[LAK] SrMn2F6 (space group P-31m), neutral Li interstitial, 27-atom cell (remark: doubtful: the moment doesn't fit the electron count, so bands are partly filled on this k-mesh): total spin moment per cell = 30.55 Bohr magnetons, largest on-site spin moment = 4.632 Bohr magnetons
[PET-OMat-S (machine-learned potential)] orthorhombic hafnium platinum silicide HfPtSi2 (space group Pmn21): compression modulus = 158 GPa
[r2SCAN-L] monoclinic tantalum tungsten carbide Ta4WC5 (space group C2/m) (remark: doubtful: it includes the strain energy of another functional's geometry): formation energy per atom = -0.5 eV/atom
[PET-OMat-S (machine-learned potential)] tetragonal Sr2MgAg intermetallic (space group P4/mmm): compression modulus = 24 GPa
[HSE12s] RuCoNiAl, (100) film, about 7 Å thick (remark: doubtful): electron work function = 4.2 eV
[HISS] tetragonal IrCoGa2 intermetallic (space group P4/mmm), (1 1 0) surface, 4.2-Å-thick slab: calculated band gap = 0.0 eV
[PBEsol] trigonal ytterbium zinc arsenide YbZn2As2 (11-20) surface (space group P-3m1), 8.3-Å-thick slab: EA = 3.4 eV
[PBEsol+SOC] HgO (space group P3221), Cu substituting for Hg, 1 in 12: total spin moment per cell = 1.001 Bohr magnetons, largest on-site spin moment = 0.527 Bohr magnetons, magnitude of the largest atomic orbital magnetic moment = 0.107 Bohr magnetons